Calculated properties

- Mg3La4Sc (P4/mmm), (110) surface, 11.0 Å film: DFT-HSE06 DOS within ~0.2 eV of EF 0.874 states/eV per atom
- Mo₂Sb₃(100) slab (C2/m), film thickness 5.9 Å: r²SCAN+SOC DOS within ~0.2 eV of EF 0.396 states/eV per atom
- Ta₆Nb₅(001) slab (C2/m), film thickness 6.2 Å: DFT-HSE06 DOS within ~0.2 eV of EF 0.820 states/eV per atom
- CaPtGeSi₂(100) slab (I4mm), film thickness 10.7 Å: r²SCAN+SOC DOS within ~0.2 eV of EF 0.315 states/eV per atom
- YPd₃Au₄ (Immm): DFT-r2SCAN DOS within ~0.2 eV of EF 0.350 states/eV per atom
- Nb₅Se₄(110) slab (I4/m), film thickness 20.9 Å: DFT-r2SCAN DOS within ~0.2 eV of EF 0.464 states/eV per atom
- Ni₂Se₃(101̄1) slab (R3̄c), film thickness 5.0 Å: DFT (LDA) DOS within ~0.2 eV of EF 0.774 states/eV per atom
- Ti2Te (I4/mmm), (101) surface, 13.0 Å film: mBEEF DOS within ~0.2 eV of EF 1.168 states/eV per atom
- Ti2Rh3 (I4/mmm): DFT (LDA) DOS within ~0.2 eV of EF 0.720 states/eV per atom
- Y₃PtZn₃Si₂ (P6̄2m): r²SCAN+D3(BJ)-ATM DOS within ~0.2 eV of EF 0.384 states/eV per atom
- Pt₃AgGa₂ (P4/mmm): DFT-PBEsol DOS within ~0.2 eV of EF 0.339 states/eV per atom, shear modulus (VRH average) 43.40 GPa, Young's modulus E in the Hill approximation 121.0 GPa, single-crystal elastic constant C11 291.6 GPa, single-crystal elastic constant C12 116.1 GPa, single-crystal elastic constant C13 167.0 GPa
- TiCu2Al4 (R3m), (11-20) surface, 7.0 Å film: rev-vdW-DF2 DOS within ~0.2 eV of EF 0.568 states/eV per atom
- ThSe (Pm-3m), (110) surface, 10.2 Å film: TASK DOS within ~0.2 eV of EF 0.548 states/eV per atom
- SrMgAu5 (I-4m2): DFT-HSE06 DOS within ~0.2 eV of EF 0.308 states/eV per atom
- ordered Hf₀.₈Zr₀.₂Co (P4/mmm): DFT-PBEsol (remark: doubtful) DOS within ~0.2 eV of EF 1.019 states/eV per atom, spin polarisation in the vicinity of the Fermi level -12.69 %
- La₃Sb (Pm3̄m): HISS DOS within ~0.2 eV of EF 1.010 states/eV per atom, mean Fermi velocity ⟨vF⟩ 4.813 10⁵ m/s